Computed values

| crystal | system | theory | remark | result |
|---|---|---|---|---|
| amorphous InGaZnO4 of low density (4.75 g/cm³) | hydroxyl's O at interstitial H (charge -1; with two electrons trapped on metals) | HSE06 ΔSCF on r2SCAN geometries | a learned potential made the glass; without the cell's charged background, about 0.2 eV higher per unit of positive charge; some sites may ionize in a larger cell; some sites aren't minima in HSE06; some sites include a lasting rearrangement of the glass; most sites are probably less stable than at charge +1 | site-averaged O 1s CLS (34 sites, site BE minus mean O BE in the defect-free film) 1.08 eV; XPS binding-energy shift of O 1s from the oxygen average in the defect-free film (lowest value among 34 sites) -0.16 eV; O 1s chemical shift with respect to the average O 1s binding energy in the defect-free film, highest of 34 sites 2.10 eV |
| (101) face of alpha-cristobalite SiO2 carrying 4.9 hydroxyls per square nanometre as single silanols | O atom (in C10H10LaO3; bonded to 2 O) of the adsorbed product of the step O-La(C5H5)2* + O3 → O-La(C5H5)(C5H5O3)* (earlier: LaCp3 binds at O-H and loses Cp as CpH), coverage 0.61 × 10¹⁴ cm⁻² | PBEsol ΔSCF on r2SCAN+rVV10 geometries | not checked against measurements; the product may have lower forms; less sure, as electrons probably drifted into a level that the hole pulls down | core-level O 1s binding-energy shift relative to O bonded to 2 O in gaseous O3 -7.89 eV |
| amorphous In-Ga-Zn-O (In:Ga:Zn = 2:3:1) | O atom (of a hydroxyl; neighbours Ga at 1.91 Å (which has 5 O), In at 2.37 Å (6 O); H at 0.974 Å; 0.97 Å from the defect) at interstitial H (charge +1; as a hydroxyl; nearest metals Ga at 2.3 Å, Ga at 2.6 Å, In at 2.6 Å, In at 3.0 Å and Ga at 3.0 Å) | LAK ΔSCF on r2SCAN geometries | a learned potential made the glass; without the cell's charged background, about 0.2 eV higher per unit of positive charge | XPS chemical shift ΔEb of the O 1s level relative to its mean in the defect-free film 1.29 eV |
| La2O3(0001) (hexagonal, hydroxylated, 10.0 OH/nm²) | surface O atom (bonded to 2 La, and to Zr of the adsorbate; 0.2 Å below the adsorbate-free surface's top heavy atom) beside the adsorbed product of the step O-Zr(NMe2)3* + H2O → O-Zr(NMe2)2(OH)* + HNMe2 (earlier: Zr(NMe2)4 binds at O-H and loses NMe2 as HNMe2), coverage 0.83 × 10¹⁴ cm⁻² | HSE06 ΔSCF on r2SCAN+rVV10 geometries | its lab check passed, but had no case like this; one of several forms of this termination; the surface is metastable, as it has a lower form; the substrate's O line converged slowly; the product may have lower forms; a little less sure, as it converged slowly | O 1s binding energy shift relative to the substrate peak 0.35 eV |
| hydroxylated monoclinic ZrO2(-111), with 4.5 bridging OH per nm² | O atom (bonded to S) of intact adsorbed MeSO3H, coverage 0.75 per nm² | PBEsol ΔSCF on r2SCAN+rVV10 geometries | not checked against measurements; at best metastable, as a reacted form is lower; a bond of the surface opens | core-level O 1s binding-energy shift (relative to O bonded to S in gaseous MeSO3H, 1.43 Å from its heavy neighbour) -1.56 eV |